Computed values

scalar-relativistic r²SCAN predicts that an isolated pair of neutral S and Hf atoms (lowest electronic state found, positive if the Hf end is positive) has a dipole moment at R = 0.6 Å of 2.94 D, a dipole moment at R = 0.7 Å of 2.80 D, a dipole moment at R = 0.8 Å of 2.49 D, a dipole moment at R = 0.9 Å of 0.74 D, a dipole moment at R = 1 Å of 1.19 D and a dipole moment at R = 1.1 Å of 0.74 D.
ωB97M-V without VV10//ωB97X-D3(BJ) gives gaseous InClI (name: chloroiodoindium) a permanent dipole moment (PDM) of 2.31 D.
scalar-relativistic r²SCAN predicts that an isolated neutral Na–Ca atom pair (lowest electronic state found, positive when Ca carries the partial positive charge) has a dipole moment at R = 0.9 Å of 2.30 D, a dipole moment at R = 1 Å of 1.95 D, a dipole moment at R = 1.1 Å of 1.75 D, a dipole moment at R = 1.2 Å of 1.63 D, a dipole moment at R = 1.3 Å of 1.54 D and a dipole moment at R = 1.4 Å of 1.87 D.
ωB97M-V without VV10//ωB97X-D3(BJ) predicts that gaseous InMeBr2 (name: dibromo(methyl)indium) has a permanent dipole moment (PDM) of 3.21 D.
ωB97X-D3(BJ) predicts that gaseous Ti(C2H5)Br3 has an electric dipole magnitude of 2.22 D.
scalar-relativistic r²SCAN gives an isolated neutral Kr–Xe atom pair (lowest electronic state found, positive when Xe carries the partial positive charge) a dipole moment at R = 2.2 Å of -1.09 D, a dipole moment at R = 2.4 Å of -0.74 D, a dipole moment at R = 2.6 Å of -0.49 D, a dipole moment at R = 2.8 Å of -0.32 D, a dipole moment at R = 3 Å of -0.21 D and a dipole moment at R = 3.25 Å of -0.12 D.
ωB97M-V without VV10//ωB97X-D3(BJ) predicts that gaseous ZrCl2(OEt) (name: dichloro(ethoxo)zirconium) has a permanent dipole moment (PDM) of 3.59 D.
rev-vdW-DF2 predicts that gaseous Yb(C5H5)3 (from the crystal with space group P212121, 4 formula units per primitive cell) has a magnitude of the molecular dipole of 0.04 D, a lowest harmonic vibrational wavenumber of 50 1/cm and a mean r(Yb–C) of 2.638 Å.